First-principles data

1. MgO2Zn in Pmc2_1, No. 26, Ru_i, atomically ordered alloy: r2SCAN meta-GGA minimum Ru–O interatomic distance in charge state +4 1.98 Å, minimum Ru–O interatomic distance in charge state +3 2.05 Å, minimum Ru–O interatomic distance in charge state +2 2.17 Å, minimum Ru–O interatomic distance in charge state +1 1.93 Å, minimum Ru–O interatomic distance in charge state 0 1.95 Å